Calculated properties

transition-state theory on r²SCAN+rVV10 gives a single Ir adatom on Au(100) (remark: this method missed its lab check on barriers; the adatom is metastable, as it's lower once it enters or rearranges the surface; functionals disagree on its spin; the prefactor is assumed, and may be tenfold off) a rate per path of exchange with a surface atom (25 °C) of 1.2e+10 s⁻¹, a rate per path of exchange with a surface atom (100 °C) of 3.9e+10 s⁻¹ and a rate per path of exchange with a surface atom (250 °C) of 1.4e+11 s⁻¹.

transition-state theory on r²SCAN+rVV10 gives a single Mo adatom on one pseudomorphic layer of Ir grown on Cu(111) (remark: not checked against measurements; the added element's arrangement is assumed; the prefactor is assumed, and may be tenfold off) a rate per path of exchange with a surface atom (25 °C) of 7.5 s⁻¹, a rate per path of exchange with a surface atom (100 °C) of 2300 s⁻¹, a rate per path of exchange with a surface atom (250 °C) of 1.8e+06 s⁻¹ and a rate per path of exchange with a surface atom (400 °C) of 7.4e+07 s⁻¹.

transition-state theory on RPBE with r²SCAN+rVV10's prefactor gives a single Sb adatom on Al(110) (remark: the same calculation in r2SCAN+rVV10 missed its lab check on barriers; the prefactor is assumed, and may be tenfold off) a rate per path of exchange with a surface atom (25 °C) of 4.5 s⁻¹, a rate per path of exchange with a surface atom (100 °C) of 850 s⁻¹, a rate per path of exchange with a surface atom (250 °C) of 340000 s⁻¹ and a rate per path of exchange with a surface atom (400 °C) of 9.4e+06 s⁻¹.